Sr2NI in R-3m, #166; DFT-PBEsol; B0 47 GPa
NaLi5S3 in Imm2, #44; WC (remark: doubtful: it includes the strain energy of another functional's geometry); ΔH_mix relative to Li2S (Fm-3m) and Na2S (Fm-3m) 35.19 meV per atom